[MS2] L11 PtCu (R-3m): mean density of states in a window of roughly ±0.2 eV centred on EF = 0.422 states/eV per atom, average Fermi velocity = 7.472 10⁵ m/s
[rVV10] Sb4Te3 (R-3m), at 1.5 GPa: mean density of states in a window of roughly ±0.2 eV centred on EF = 0.080 states/eV per atom
[MS1] tetragonal La4SnP (P4/mmm): mean density of states in a window of roughly ±0.2 eV centred on EF = 0.848 states/eV per atom
[MS-B86bl] trigonal BaCaLi2Zn2 (P-3m1): mean density of states in a window of roughly ±0.2 eV centred on EF = 0.823 states/eV per atom
[r²SCAN] trigonal Ta2W3Mo4 (P-3m1) (remark: doubtful): mean density of states in a window of roughly ±0.2 eV centred on EF = 0.361 states/eV per atom
[r2SCAN+SOC] orthorhombic Nb2WCN2 (Amm2): mean density of states in a window of roughly ±0.2 eV centred on EF = 0.152 states/eV per atom
[LDA+SOC] Ta2SiGe (P2/m): mean density of states in a window of roughly ±0.2 eV centred on EF = 0.429 states/eV per atom, average Fermi velocity = 7.311 10⁵ m/s
[MS0] rhombohedral CuGaW2O6 (R3), -0.8% isotropic strain within the (0001) plane: mean density of states in a window of roughly ±0.2 eV centred on EF = 0.500 states/eV per atom
[HSE] Rh3Sb (P63/mmc): mean density of states in a window of roughly ±0.2 eV centred on EF = 0.566 states/eV per atom
[r²SCAN] trigonal BaSi2, pressure: 2 GPa: mean density of states in a window of roughly ±0.2 eV centred on EF = 0.309 states/eV per atom, unscreened plasma energy averaged over polarisation directions = 3.753 eV, unscreened plasma energy in the basal plane = 4.017 eV, free-carrier plasma energy in the c direction = 3.161 eV, direction-averaged ρλ = 24.60 10⁻¹⁶ Ω m², (ρλ)_ab = 22.44 10⁻¹⁶ Ω m²
[BEEF-vdW] BaCdAgGe2 (I-4m2): mean density of states in a window of roughly ±0.2 eV centred on EF = 0.279 states/eV per atom
[r2SCAN+D4+SOC] tetragonal Au4Li (I4/mmm), cell parameters taken from Au4Cu: mean density of states in a window of roughly ±0.2 eV centred on EF = 0.305 states/eV per atom
[r²SCAN] rhombohedral MoPd4 (R-3m): mean density of states in a window of roughly ±0.2 eV centred on EF = 1.238 states/eV per atom
[DFT-LDA] monoclinic RhPt5 (C2/m): mean density of states in a window of roughly ±0.2 eV centred on EF = 1.866 states/eV per atom
[mBEEF] Zr2AuZn (P4/mmm): mean density of states in a window of roughly ±0.2 eV centred on EF = 0.957 states/eV per atom, average Fermi velocity = 3.683 10⁵ m/s
[DFT-LDA] orthorhombic AgSbS (Pmn21): mean density of states in a window of roughly ±0.2 eV centred on EF = 0.329 states/eV per atom